First-principles data

Formula  Space group  Case  Method  Remark  Result  lab value
beta-gallium(III) oxide  C2/m  substitutional Pt impurity at the Ga site, Ga site with 6 O ligands, mean bond length 2.00 Å, net spin moment 1 μB when the charge is 0 and 0 μB when it is -1  HSE06  -  acceptor level (0/-1) above E_v 4.09 eV; acceptor level (0/-1) below E_c 0.12 eV  -
β-silicon nitride  -  Si interstitial, total spin moment of 1 μB in the -3 charge state and 0 μB in the -4 charge state, with a metastable structure in the -3 charge state  DD-r²SCAN  an unsure charge correction  transition level (-3/-4) above E_v 5.65 eV; transition level (-3/-4) below E_c 1.30 eV  -
3C-gallium(III) phosphide  -  Ga interstitial, global-minimum configuration found for each charge state  r2SCAN  not checked against measurements  double donor level (+2/+1) above E_v 0.31 eV; dε(+2/+1)/dP, referenced to the VBM -20 meV/GPa; pressure coefficient of the (+2/+1) transition level relative to the conduction band, as depth below the CBM 1 meV/GPa  -
rutile magnesium fluoride  P4_2/mnm  substitutional As impurity at the F site  HSE06  the host's gap may be too narrow  triple donor level (+3/+2) above E_v 3.34 eV; triple donor level (+3/+2) below E_c 6.13 eV; double donor level (+2/+1) above E_v 4.81 eV; double donor level (+2/+1) below E_c 4.65 eV; donor level (+1/0) above E_v 5.41 eV; donor level (+1/0) below E_c 4.06 eV  -
c-silicon  -  substitutional Y atom, global-minimum configuration found for each charge state  HSE06  -  donor level (+1/0) above E_v 0.26 eV; dε(+1/0)/dP, referenced to the VBM 4 meV/GPa; pressure coefficient of the (+1/0) transition level relative to the conduction band, as depth below the CBM -22 meV/GPa  -
Ag_In defect in a free-standing InSe monolayer  -  -  HSE06  the defect holds the carrier little better than the perfect sheet does; such values missed their lab check  double donor level (+2/+1) above E_v -0.22 eV; double donor level (+2/+1) below E_c 2.49 eV; (+2/+1) charge transition level relative to the vacuum level -6.65 eV; donor level (+1/0) above E_v -0.16 eV; donor level (+1/0) below E_c 2.43 eV; (+1/0) charge transition level relative to the vacuum level -6.60 eV  -
added Ga atom in a-SiN:H (H content 20 at.%)  -  ensemble mean over amorphous models, lowest-energy site in each  r2SCAN  not checked against measurements; the glass is a bond-switching model; the guest binds to a flaw of the glass in some cells  transition level (+3/+1) above E_v 0.30 eV; donor level (+1/0) above E_v 2.43 eV  -
alpha-stannous oxide  -  substitutional Au impurity at the Sn site  HSE06 + a hydrogenic model with r²SCAN's band mass  an unsure finite-size correction; spin-orbit coupling matters here, and is left out; may be too deep; less sure for a partly filled d or f shell; this method missed its lab check  acceptor level (0/-1) above E_v 0.11 eV; acceptor level (0/-1) below E_c 0.23 eV  -
tetragonal BTO  -  substitutional Ru impurity at the Ti site  r²SCAN with HSE06 band edges  the perfect host is probably unstable at 0 K; less sure for a partly filled d or f shell; a charge may not be stable; the host's gap is unsure  donor level (+1/0) above E_v 2.07 eV; donor level (+1/0) below E_c 1.23 eV; acceptor level (0/-1) above E_v 2.23 eV; acceptor level (0/-1) below E_c 1.08 eV; double acceptor level (-1/-2) above E_v 2.39 eV; double acceptor level (-1/-2) below E_c 0.92 eV  -
4H-silicon carbide  P6_3mc  substitutional Be impurity at the C site, global-minimum configuration found for each charge state  DD-r²SCAN  the same atoms are lower as another defect; not checked against measurements  double acceptor level (-1/-2) above E_v 2.49 eV; dε(-1/-2)/dP, referenced to the VBM 7 meV/GPa; pressure coefficient of the (-1/-2) transition level relative to the conduction band, as depth below the CBM -4 meV/GPa  SiC (6H, P63mc): defect level above the valence band = 600 meV, or 0.6 eV (for Be, 300 to 1000 K, acceptor, second of two levels, Hall data)
W on Se's site in free-standing monolayer WSe2 (2H) under 4% biaxial tension  -  -  HSE06  such values missed their lab check  double donor level (+2/+1) above E_v -0.45 eV; double donor level (+2/+1) below E_c 1.94 eV; (+2/+1) charge transition level relative to the vacuum level -6.04 eV; donor level (+1/0) above E_v 0.29 eV; donor level (+1/0) below E_c 1.20 eV; (+1/0) charge transition level relative to the vacuum level -5.30 eV  -
Aurivillius-phase SrBi2Ta2O9  Cmc21  Sn on Bi's site  HSE06  the host's gap is unsure; not checked against measurements  transition level (+1/-1) above E_v 2.50 eV; transition level (+1/-1) below E_c 1.29 eV  -
ferroelectric lithium tantalate  R3c  Ti interstitial  G0W0@r²SCAN + r²SCAN relaxation energies  a lower state may be missing; the guest may have taken a host atom's site; less sure for a partly filled d or f shell; the host's gap is unsure; not converged with the cell's size; not checked against measurements  transition level (+4/+3) above E_v 3.99 eV  -
Ir on Pt's site beside a vacancy of S in free-standing monolayer 1T-PtS2  -  -  HSE06  the defect holds the carrier little better than the perfect sheet does; such values missed their lab check  double acceptor level (-1/-2) above E_v 3.10 eV; double acceptor level (-1/-2) below E_c -0.41 eV; (-1/-2) charge transition level relative to the vacuum level -3.92 eV  -
monoclinic hafnia  -  vacancy on the O sublattice, O site with 4 Hf ligands, mean bond length 2.20 Å, net spin moment 1 μB when the charge is -1 and 2 μB when it is -2  HSE06  the spin is unsure  double acceptor level (-1/-2) above E_v 5.66 eV; double acceptor level (-1/-2) below E_c 0.06 eV  -
Mo-site Pd in free-standing 2H-MoTe2 single layer  -  -  dielectric-dependent range-separated hybrid r²SCAN  such values missed their lab check  double donor level (+2/+1) above E_v -0.05 eV; double donor level (+2/+1) below E_c 1.95 eV; (+2/+1) charge transition level relative to the vacuum level -5.45 eV; donor level (+1/0) above E_v 0.58 eV; donor level (+1/0) below E_c 1.32 eV; (+1/0) charge transition level relative to the vacuum level -4.82 eV  -
ζ-niobium(V) oxide  -  substitutional As impurity at the Nb site  DD-RSH-CAM  -  transition level (0/-2) above E_v 3.50 eV; transition level (0/-2) below E_c 1.47 eV  -
sapphire (aluminum oxide)  -  substitutional C impurity at the Al site paired with a substitutional C impurity at the Al site, global-minimum configuration found for each charge state  HSE06  not checked against measurements  transition level (+4/+3) above E_v 0.09 eV  -
zinc-blende gallium(III) arsenide  -  substitutional Mn impurity at the Ga site, overall spin moment 4 μB when the defect charge is 0, 5 μB when it is -1  r2SCAN  depends on the cell's size; this method missed its lab check  acceptor level (0/-1) above E_v 0.15 eV; acceptor level (0/-1) below E_c 0.81 eV  GaAs (F-43m): defect level above the valence band = 0.12 eV (for Mn, acceptor), defect level above the valence band = 110 meV (for Mn, acceptor, approximate)
zinc-blende GeSi  F-43m  Br on Ge's site  G0W0@r²SCAN + r²SCAN relaxation energies  a lower state may be missing; not converged with the cell's size; not checked against measurements  donor level (+1/0) above E_v 0.79 eV  -
hafnium orthosilicate (HfSiO4)  I4_1/amd  H interstitial  r²SCAN with HSE06 band edges  a lower state may be missing; the host's gap may be too narrow  transition level (+1/-1) above E_v 4.62 eV; transition level (+1/-1) below E_c 2.63 eV  -
interstitial oxygen in amorphous indium gallium zinc oxide (In:Ga:Zn = 1:3:2)  -  site with a peroxo group for q = 0, binding Ga (1.92 Å) and Zn (2.12 Å) through one O, Ga (1.89 Å) and Zn (2.00 Å) through the other  r2SCAN  a learned potential made the glass; not checked against measurements, and a related check on crystals missed; one site in one model  transition level (0/-2) above E_v 0.72 eV  -
substrate-free 1L-GaS with one adsorbed Ti atom  -  -  rev-vdW-DF2  the same atoms are lower as another defect; an unsure charge correction; such values missed their lab check  double acceptor level (-1/-2) above E_v 2.72 eV; double acceptor level (-1/-2) below E_c -0.29 eV; (-1/-2) charge transition level relative to the vacuum level -3.73 eV  -
Si atom occupying the B lattice site of a freestanding h-BN single layer  -  -  r²SCAN+rVV10  such values missed their lab check  donor level (+1/0) above E_v 1.05 eV; (+1/0) charge transition level relative to the vacuum level -4.99 eV; acceptor level (0/-1) above E_v 3.90 eV; (0/-1) charge transition level relative to the vacuum level -2.14 eV  -